DFT results

TcN [No. 44] by r²SCAN => cell volume per atom 11.5 Å³/atom